DFT results

[PBEsol] RhAl in Pm-3m, Cu on Al's site (remark: not checked against measurements): formation energy relative to the most stable Cu site in the extreme Rh-rich limit, where a native defect has zero formation energy = 0.00 eV, formation energy relative to the most stable Cu site in the extreme Al-rich limit, where a native defect has zero formation energy = 0.91 eV, E_f − E_f,min for Cu sites at mid-range chemical potentials = 0.00 eV
[RPBE] NbSi2 in P6222, Cu on Si's site (remark: not checked against measurements): formation energy relative to the most stable Cu site in the extreme Nb-rich limit, where a native defect has zero formation energy = 0.00 eV, formation energy relative to the most stable Cu site in the extreme Si-rich limit, where a native defect has zero formation energy = 2.25 eV, E_f − E_f,min for Cu sites at mid-range chemical potentials = 0.00 eV
[RPBE] Al3Sc in Pm-3m, Cu on Sc's site (remark: not checked against measurements): formation energy relative to the most stable Cu site in the extreme Al-rich limit, where a native defect has zero formation energy = 0.07 eV, formation energy relative to the most stable Cu site in the extreme Sc-rich limit, where a native defect has zero formation energy = 3.04 eV, E_f − E_f,min for Cu sites at mid-range chemical potentials = 1.56 eV
[RPBE] WSi2 in I4/mmm, Cu on W's site (remark: not checked against measurements): formation energy relative to the most stable Cu site in the extreme W-rich limit, where a native defect has zero formation energy = 5.30 eV, formation energy relative to the most stable Cu site in the extreme Si-rich limit, where a native defect has zero formation energy = 0.00 eV, E_f − E_f,min for Cu sites at mid-range chemical potentials = 1.66 eV